First-principles data

gaseous SiOCl2, name: dichlorooxosilicon / binary-encounter-Bethe (BEB) theory on Hartree-Fock orbitals with an ωB97M-V threshold (remark: not checked against measurements) / σ_ion (total, electron impact, 100 eV) 9.48 Å² / σ_ion (total, electron impact, 200 eV) 7.59 Å² / σ_ion (total, electron impact, 500 eV) 4.47 Å² / σ_ion (total, electron impact, 1000 eV) 2.71 Å²
disilicon dinitride oxide (Si2N2O) [Cmc2_1], nitrogen monovacancy (V_N), minimum-energy configuration at every charge state / HSE06 (remark: not checked against measurements) / relaxation volume at charge +1, Fermi level at the top of the valence band -7.9 Å3 / defect relaxation volume in charge state +1 at EF = E_CBM 1.4 Å3 / linear strain dependence of the formation energy under in-plane biaxial tension on (001), defect charge +1, Fermi level pinned at the valence band edge 107 meV/% / first derivative of the defect formation energy with respect to tensile strain, [100] uniaxial stress, q = +1, Fermi level pinned at the top of the valence band 41 meV/%
low-density amorphous InGaZnO4 (4.75 g/cm³), Zn atom (neighbours O at 1.89, 1.91 and 2.20 Å; H at 1.65 Å; nearest metal Ga at 2.96 Å; 1.65 Å from the defect) at an O vacancy holding one H (charge +1; as H on metal; the missing O was bonded to 1 In, 1 Ga and 2 Zn; nearest metals Zn at 1.7 Å, Zn at 1.9 Å, Ga at 2.2 Å, In at 2.5 Å and Zn at 3.1 Å) / r2SCAN (remark: such values missed their lab check; a learned potential made the glass) / ⁶⁷Zn quadrupole coupling constant (C_Q) 30.8 MHz / quadrupolar asymmetry parameter ηQ 0.70
the gas-phase reaction HfBr4 → HfBr3 + Br / RPBE//PBE0-D3(BJ) (remark: not checked against measurements) / ΔrH(298 K) 402.1 kJ/mol
bare tungsten(110), reaction Mo(CO)6 → Mo(CO)5* + CO* at a full inhibitor layer of butyl(dimethylamino)dimethylsilane (bound by SiMe2(nBu)(NMe2) → SiC8H20N* + ½ H2; 2.0 per nm²), less one molecule per cell,, 1.48 nm² periodic slab model / rev-vdW-DF2//r2SCAN+rVV10 (remark: not checked against measurements) / reaction energy with the products still adsorbed, referenced to the separated reactants -4.91 eV
Si-terminated hexagonal MoSi2(10-11) with adsorbed MoOCl4 / r2SCAN+rVV10//rev-vdW-DF2 (remark: the same calculation in rev-vdW-DF2 missed its lab check) / ΔE_ads (negative for stable adsorption) -3.83 eV / formation energy taking Mo(s), HCl(g), H2O(g) and H2(g) as the reference states -4.52 eV
polar Pca2₁ phase of HfO2 with 12.5 cat.% Sc and 12.5 cat.% Nb, stress-free, single Hf24Sc4Nb4O64 special quasirandom structure, collective polarization reversal through the nonpolar tetragonal intermediate / r2SCAN+rVV10 (remark: this method missed its lab check; real films switch at far lower fields) / Ec (intrinsic, max. path slope, forward) 15.0 MV/cm / backward intrinsic coercive field (maximum-slope estimate from the switching path) 16.7 MV/cm
amorphous Ga-Zn oxide (Ga:Zn = 1:1), Zn atom (neighbours O at 1.94, 1.94, 1.98 and 2.15 Å; H at 1.87 Å; nearest metal Ga at 2.98 Å; 1.87 Å from the defect) at interstitial H (charge 0; as H on metal; nearest metals Zn at 1.8 Å, Zn at 1.9 Å, Zn at 3.0 Å, Ga at 3.2 Å and Zn at 3.3 Å) / LAK on r2SCAN geometries (remark: a learned potential made the glass; the structure isn't a minimum in HSE06; this form is never the stable one in HSE06) / s-orbital spin population in the atom's PAW sphere -0.011 electrons / p component of the local spin magnetization in the PAW sphere -0.005 electrons / d spin density integrated over the atom's PAW sphere 0.077 electrons
reaction Ru(C6H6)(chd)* → Ru(C6H6)* + chd* on Ru(0001) precovered with 7.5 H per nm², 1.59 nm² cell, chd: 1,3-cyclohexadiene / harmonic transition-state theory on RPBE//rev-vdW-DF2 (remark: only an estimate, as no saddle converged; may be too fast, as any rise to the separated fragments isn't counted) / log10 of the reactive sticking probability at 300 °C, assuming no blocking by the layer -36.9
α-cristobalite SiO2(101) with 4.9 single silanols per nm², reaction O-SiH2(NHtBu)* + H → O-SiH(NHtBu)* + H2 (hydrogen abstraction by a radical; following O-H* + SiH2(NHtBu)2 → O-SiH2(NHtBu)* + tBuNH2; the grafted Si is bonded to one O of the surface), 1.63 nm² cell / HSE06-D3(BJ)//r2SCAN+rVV10 (remark: not checked against measurements) / reaction energy from separated reactants to separated products -0.53 eV / reaction energy from isolated reactants to adsorbed products (before desorption) -0.61 eV / ΔE for desorption of the volatile product 0.08 eV
D022 titanium trialuminide, after r2SCAN structural relaxation / r2SCAN + Boltzmann transport with a constant relaxation time (remark: this method missed its lab check on Hall coefficients for a constant mean free path; a component's sign depends on the scattering that is assumed) / ordinary RH at 295 K (H ∥ a, low-field limit, negative if electron-like) -0.247 ×10⁻¹⁰ m³/C / initial slope dρ_H/dB of the ordinary Hall resistivity at 295 K for B ∥ c (negative if electron-like) 1.40 ×10⁻¹⁰ m³/C / orientationally averaged weak-field ordinary Hall coefficient at 295 K 0.300 ×10⁻¹⁰ m³/C
Si(111) with a monolayer of H (one on each outermost Si atom), etch step (*Si)SiH2Cl → *SiCl + SiH2(g) (SiH2 leaving), lateral cell size: 1.15 nm² / r2SCAN+rVV10 (remark: the saddle covers only part of the step; the saddle may be that of another motion) / zero-point correction to the activation barrier -0.08 eV
antipolar o-HfO2 (Pbca) with uncompensated V_O on 3.12% of O sites, pseudomorphic to the polar phase's (111) plane biaxially strained by -2%, adopting its own minimum-energy orientation, Hf32O62 cell / PBEsol (remark: not checked against measurements) / shortest cell edge in the pseudocubic setting 4.956 Å / intermediate edge length of the pseudocubic cell 4.988 Å / largest pseudocubic lattice parameter 5.181 Å
gas-phase reaction GeF4(SMe2) → GeF4 + Me2S / r2SCAN-D4//PBE0-D3(BJ) (remark: not checked against measurements) / bond dissociation energy at 298 K (as an enthalpy) 54.0 kJ/mol
gaseous AsH2(NMe2)⁺, doublet, cation of: (dimethylamino)arsine / ωB97X-D3(BJ) / Hirshfeld charge of the arsenic atom 0.41 e / Hirshfeld charge on each terminal H atom bonded to the central As 0.04 e / net Hirshfeld charge on the dimethylamide ligand 0.51 e / Hirshfeld atomic spin population of arsenic 0.14 / Hirshfeld ρs per terminal H at the central As 0.03 / dimethylamido ligand spin population from Hirshfeld analysis 0.79
dissociation step *CH3CCH2N(CH3)CH3 → *N(CH3)2 + *CH3CCH2 on the (111) facet of NiSi terminated by both Ni and Si / r2SCAN+rVV10//rev-vdW-DF2 (remark: not checked against measurements) / energy of reaction with all species adsorbed separately -1.06 eV
wurtzite GaN with B on 8.33% of the cation sites, (0001) film at -3% biaxial strain, one quasi-random Ga44B4N48 cell, single domain / PBEsol (remark: the same calculation in r2SCAN+rVV10 missed its lab check; functionals disagree widely) / piezoelectric charge constant d33,f of a clamped film, perpendicular to the film plane 0.40 pm/V
B- and P-doped silica glass with B:P:Si = 3:2:14 (simulated as Si28B6P4O75), reaction B-O + NH3 → B-NH2 + H-O of one molecule with one B-O bond, one typical site, d(B–O) = 1.37 Å, ∠B–O–Si = 138°, attacked B coordination 3 O, leaving O coordination 1 B + 1 Si / rev-vdW-DF2 on r2SCAN+rVV10 geometries (remark: not checked against measurements; the glass is a bond-switching model) / reactant complex energy with respect to the isolated molecule and the empty glass -0.65 eV
CaTiO3-based perovskite alloy with 2 La on the Ca sublattice and 2 Ga on the Ti sublattice per 8 formula units, one special quasirandom structure relaxed to zero stress, space group Pm, pseudocubic a ≤ b ≤ c / r2SCAN+rVV10 (remark: not checked against measurements) / lattice constant a 3.829 Å / lattice parameter b 3.837 Å / lattice parameter c 3.841 Å / formula-unit volume 56.41 Å3
the fcc Ir(111) / 4 atomic planes of hcp Ti(0001) / fcc Ir(111) junction, listed from the bottom up, matched at 16:13:16 surface cells, strained by up to 1.8%, each crystal's close-packed rows turned from the last one's by 14° then 14°, the two leads twinned / r2SCAN (remark: this method missed its lab check; an idealized interface) / thermodynamic work of adhesion, Ti/upper Ir interface 5.61 J/m2
the gas-phase reaction BiPh3 + HF → BiPh2F + C6H6 / ωB97M(2)//PBE0-D3(BJ) (remark: not checked against measurements) / ΔH_rxn at 298 K -58.3 kJ/mol
a free-standing (100) film of 8 cation layers cut from tetragonal (P42/nmc) Hf0.5Zr0.5O2, indexed on a 3.6 × 3.6 × 5.2 Å cell, Hf and Zr in alternate planes, with 4 H2O taken up on each face per 37 Å² cell / one-shot HSE06 on r2SCAN+rVV10 orbitals and geometries (remark: not checked against measurements; some molecules are loosely bound and turn easily; sensitive to the arrangement of H; the k-mesh can miss a band edge) / electron affinity E_vac − EC (bulk EC, avg. of both faces) 2.06 eV
amorphous Ti42C17N41, without spin, neighbours within 0.45 Å of the summed covalent radii / r2SCAN (remark: a learned potential made the glass) / mean number of C nearest neighbors per C atom 1.03 / average number of N atoms in the first coordination shell of C 0.35 / average number of Ti atoms in the first coordination shell of C 3.98 / average number of C atoms in the first coordination shell of N 0.14 / average number of Ti atoms in the first coordination shell of N 4.38 / average number of C atoms in the first coordination shell of Ti 1.59
the sublimation Ga2(OSiMe3)2Cl4(s) → Ga2(OSiMe3)2Cl4(g), molecular crystal, space group P21/c, 2 formula units per primitive cell, hypothetical packing copied from the Al analogue / PBE0-D4//rev-vdW-DF2 (remark: the same calculation in rev-vdW-DF2 missed its lab check on differences between like compounds) / vibrationless sublimation energy Δ_subE at 0 K 110.2 kJ/mol / ΔH_subl at T = 298 K 105.6 kJ/mol / ΔE_disp (D4 part of the static sublimation energy) 115.8 kJ/mol
rhodium silicide (RhSi) [P2_13], rhodium monovacancy (V_Rh) / RPBE (remark: the same calculation in r2SCAN missed its lab check on diffusion in compounds) / effective formation energy at 300 °C and exact stoichiometry 1.02 eV
phosphosilicate glass (PSG) with P:Si = 1:8 (Si32P4O74 model), reaction Si-O + NH3 → Si-NH2 + H-O of one molecule with one Si-O bond, for one representative 1.6 Å Si–O bond, attacked Si coordinated by 4 O, leaving O by 2 Si, Si–O–Si angle 161° / r2SCAN on r2SCAN+rVV10 geometries (remark: barely checked against measurements; the glass is a bond-switching model; probably about 0.2 eV too low, to judge by coupled cluster on molecules; the attacked bond doesn't fully break) / transition state energy ETS (referenced to the free gas and pristine glass) 2.21 eV / activation energy relative to the molecule's lowest-energy state next to the bond 2.42 eV
slab model of the tetragonal Hf0.5Zr0.5O2 (101) surface (P42/nmc, free-standing, 6 cation layers), indexed on a 3.6 × 3.6 × 5.2 Å cell, Hf and Zr in alternate planes, bare, doped with 2 La for Hf and 1 O vacancy per 45 Å² cell, dopants in the second cation layer / PBEsol on r2SCAN+rVV10 geometries (remark: the same calculation in r2SCAN+rVV10 missed its lab check; the doped film is only metastable; includes the doped film's leaving its phase with the dopants in the middle) / segregation energy relative to the film center (negative if favorable) -0.052 eV per La
reaction IrCl(CO)3(g) → Ir(s) + 3/2 C(s) + 3/2 CO2(g) + 1/2 Cl2(g) / rev-vdW-DF2 (remark: this method missed its lab check, putting depositions too far uphill) / electronic energy change of the reaction, ΔE -1.01 eV / Gibbs reaction energy at 200 °C, all gases at 1 bar each -1.26 eV / Gibbs reaction energy at 300 °C, all gases at 1 bar each -1.31 eV / Gibbs reaction energy at 400 °C, all gases at 1 bar each -1.36 eV
Ca-substituted m-phase Hf0.25Zr0.75O2 (P21/c) with a Ca cation fraction of 3.12% and a compensating O-vacancy fraction of 1.56%, no applied stress, one SQS realization with cell contents Zr24Hf7CaO63 / PBEsol (remark: not checked against measurements) / one third of the trace of the optical dielectric tensor 5.14
CuAu-I Ga0.5Al0.5As, platinum substituting for aluminum (Pt_Al), chemically ordered alloy / r2SCAN with HSE06 band edges (remark: such peaks were too low in GaN) / Eem (radiative e⁻ capture, initial charge 0) 0.80 eV
Mg and W co-doped wurtzite GaN (6.25% and 2.08% of cation sites, respectively), no applied stress, one SQS realization with cell contents Ga44Mg3WN48 / r2SCAN (remark: not checked against measurements) / electromechanical coupling coefficient k_t² 1.7 %
the aqueous cleavage of the Si-O bond of Si(OH)2-O in the ring Si(OH)2O(Si(OH)2O)3 (a cluster model of SiO2) by water (helped by H3PO4), 3 further explicit waters, etchant at 1 mol/L, associative path / ωB97M-V/SMD//B3LYP-D4 (remark: this method missed its lab check) / ΔG of the reactant complex vs. separated reactants (25 °C) -14.3 kJ/mol / G_rel of the 1st TS (forming Si–O bond, 25 °C, zero at separated reactants) 55.5 kJ/mol / ΔG(separated reactants → intermediate adduct) at 25 °C 27.9 kJ/mol / ΔG‡ of TS2 (Si–O scission with 3 H transfers, 25 °C) measured from the separated reactants 61.2 kJ/mol / relative free energy of the product complex (PC) at 25 °C, with the sum of the isolated reactants set to zero 24.7 kJ/mol